Simulation summary

formula	symmetry	theory	remark	electron band mass [mₑ]
monoclinic Ag2Br4Pb	C2/m, No. 12	GFN1-xTB (tight binding)	doubtful: it relaxed to a cell whose proportions differ from the given one's by over 8%	1.32
monoclinic K2Li2MgTe4Zn	Cm, No. 8	vdW-DF-C09	-	0.18
ZnGa2HfN4	I-42m	DFT-PBEsol	-	0.36
tetragonal Ag4Se4Ti	I-42m, No. 121	DFT-PBEsol	-	0.57